Q: What does r2SCAN give for A15 PdV3 (Pm-3n) (strained +1.12% in shear between [001] and [110])?
A: The density of states N(E) averaged over approximately E_F ± 0.2 eV is 1.502 states/eV per atom, the energy relative to the unstrained structure is 0.362 meV/atom and the τ_shear is 0.780 GPa.